Calculated properties

At the HSE06 level, a (10$\bar{1}$0)-oriented surface of trigonal Cu$_{2}$RhMg$_{3}$ (P$\bar{3}$m1) (11.4 Å film) (remark: doubtful) shows an electronic DOS in a window of about ±0.2 eV centered on the Fermi energy of 0.293 states/eV per atom.

According to r2SCAN, a (11$\bar{2}$0)-oriented surface of rhombohedral Co$_{5}$Ir$_{2}$ (R$\bar{3}$m) (6.5 Å film) has an electronic DOS in a window of about ±0.2 eV centered on the Fermi energy of 0.973 states/eV per atom, a spin polarisation of the electronic states near the Fermi level of -47.07 % and a maximum site-projected spin moment of 2.089 μ_B.

According to PET-OMat-S (machine-learned potential), a neutral In vacancy defect in hexagonal InNb$_{4}$C$_{2}$O (P$\bar{6}$m2) (32-atom cell, from the pure elements) has an E$_{form}$ of 1.98 eV.

At the r2SCAN level, a neutral O vacancy (3-fold site) in Ca2FeIrO6 (C2/m) (40-atom cell, from the pure elements) (remark: not the ground state; doubtful) shows an E$_{form}$ of 3.22 eV.

At the LDA level, a neutral Pb interstitial in Pb6SSe4Te (P1) (36-atom cell, from the pure elements) (remark: doubtful: it includes the strain energy of another functional's geometry) shows an E$_{form}$ of 1.31 eV.

According to HSE06, a (11$\bar{2}$0)-cut slab of AuCaAs (about 11 Å thick (on the ordered crystal's own axes), with Sb for the outermost As) (remark: doubtful) has a work function of 3.78 eV.

At the PET-OMat-S (machine-learned potential) level, a (001)-oriented surface of monoclinic AuCsSe$_{2}$S (C2/c) (10.6 Å film) shows an E$_{surf}$ of 0.05 J m⁻².

At the r2SCAN+rVV10 level, Cl substituting for Te (site 2 of 2) in Cd3Zn3S4Te2 (P3m1) (1 in 8) shows a substitution energy E$_{sub}$ of 0.31 eV.

At the HSE06 level, the (11-20) surface of MgIr2Sn2 (P-3m1) (8.9 Å film) shows a calculated energy band gap of 0.00 eV.

According to TASK, As on the S site in orthorhombic GaSF (Pnnm) (1 in 8) has a total magnetization of the cell of 1 μ_B and a maximum site-projected spin moment of 0.454 μ_B.

According to r2SCAN+D3(BJ), As on the Se site (site 4 of 5) in triclinic ReMo$_{4}$S$_{5}$Se$_{5}$ (P1) (1 in 10) has a unit-cell edge length a of 3.248 angstrom, a unit cell dimension b of 6.604 angstrom, a c of 14.02 angstrom, a ⟨d⟩ from the doped site to its 3 NNs of 2.550 angstrom and a relative change in mean atomic volume of -0.242 %.

According to HSE06, the (100) surface of InAlN2 (Pna21) (8.6 Å film) has a mean distance to the closest neighbouring atom of 1.887 angstrom, a film thickness measured between the outermost atomic centers of 6.796 angstrom and a minimum atomic pair distance r$_{min}$ of 1.755 angstrom.

According to r2SCAN, a neutral vanadium vacancy defect (site 1 of 2) in monoclinic V$_{3}$WTa$_{2}$C$_{6}$ (C2/m) (24-atom cell, from the pure elements) has an E$_{form}$ of 4.28 eV.

According to PBEsol, a neutral Pd vacancy in LaPdNiSb2 (P4/nmm) (30-atom cell) has an electronic DOS in a window of about ±0.4 eV centered on the Fermi energy of 0.449 states/eV per atom.

At the r2SCAN-L level, Mo on the Si site in tetragonal Zr$_{2}$Si (I4/mcm) (1 in 8) shows an electronic DOS in a window of about ±0.4 eV centered on the Fermi energy of 0.762 states/eV per atom.

At the rVV10 level, a neutral S vacancy (site 3 of 6) in Mo3VS6Se2 (P3m1) (36-atom cell) shows an electronic DOS in a window of about ±0.4 eV centered on the Fermi energy of 0.240 states/eV per atom, a spin polarisation of the electronic states near the Fermi level of -23.87 %, a total magnetization of the cell of 2.477 μ_B and a maximum site-projected spin moment of 0.772 μ_B.